r²SCAN+rVV10 gives the reaction O-NbF4* + H2O → O-NbF3(OH)* + HF (co-reactant's ligand exchange; following O-H* + NbF5 → O-NbF4* + HF; the grafted Nb is bonded to one O and one OH of the surface) on (101)-oriented alpha-cristobalite SiO2 with a silanol number of 4.9 OH/nm2 (all single silanols) (1.63 nm² supercell) (remark: charges from the smooth valence density) an atoms-in-molecules (Bader) charge on the reacting niobium in the activated complex of 3.03 e and an atoms-in-molecules (Bader) charge on the reacting fluorine in the activated complex of -0.77 e.